monoclinic ordered CaCuCrTe0.5S2.5 (Pm) by SCAN+rVV10 (remark: doubtful) -> hole effective mass m_h* harmonically averaged over directions 1.065 mₑ
trigonal ordered CuGa0.5Al0.5O2 (P-3m1), biaxially strained by -0.8% in the (0001) plane by optB88-vdW (remark: doubtful) -> hole effective mass m_h* harmonically averaged over directions 2.879 mₑ